With rev-vdW-DF2, we obtain for an ordered monolayer of the silanetriol C8H20O3Si (O-H* + R-Si(OH)3 → O-Si(OH)2R* + H2O, R = octyl) on hydroxylated m-ZrO$_2$($\bar{1}$11), 4.5 bridging OH groups per nm² (2.25 molecules/nm², 1 per cell) (remark: this kind of calculation missed its lab check; such tilts were far too large; the silanes aren't cross-linked; protons moved, so the layer isn't quite the equation's product; includes a rearrangement of the surface) a chain tilt with respect to the substrate normal of 66 °. With rev-vdW-DF2, we obtain for an ordered monolayer of the phosphonic acid C18H39O3P (R-PO(OH)2 → RPO3* + H2, R = octadecyl) on clean Au(111) single-crystal surface (3.43 molecules/nm², 1 per cell) (remark: this kind of calculation missed its lab check; such tilts were far too large; without the herringbone reconstruction) a chain tilt with respect to the substrate normal of 50 °. With rev-vdW-DF2, we obtain for an ordered monolayer of the phosphonic acid C6H6F9O3P (R-PO(OH)2 → RPO3H* + ½ H2, R = 1H,1H,2H,2H-perfluorohexyl) on bare TiN(100) (2.8 molecules per nm², 1 per cell) (remark: this kind of calculation missed its lab check; such tilts were far too large) a chain tilt with respect to the substrate normal of 54 °. Calculations on an ordered monolayer of the thiol C12H26S (R-SH → RS* + ½ H2, R = dodecyl) on clean Pd(111) single-crystal surface (3.81 molecules/nm², 1 per cell) with rev-vdW-DF2 (remark: this kind of calculation missed its lab check; r2SCAN+rVV10's magnetism here may be an artefact; such tilts were far too large) yield a chain tilt with respect to the substrate normal of 48 °. Calculations on an ordered monolayer of the amine C4H11N (R-NH2 → RNH2*, R = butyl) on pristine (110) surface of rutile TiO$_2$ (2.61 molecules/nm², 1 per cell) with rev-vdW-DF2 (remark: this kind of calculation missed its lab check; sensitive to the slab's thickness; such tilts were far too large) yield a chain tilt with respect to the substrate normal of 70 °. With rev-vdW-DF2, we obtain for an ordered monolayer of the thiol C11H25NS (R-SH → RS* + ½ H2, R = 11-aminoundecyl) on bare Ir(111) (3.93 molecules per nm², 1 per cell) (remark: this kind of calculation missed its lab check; such tilts were far too large) a chain tilt with respect to the substrate normal of 47 °.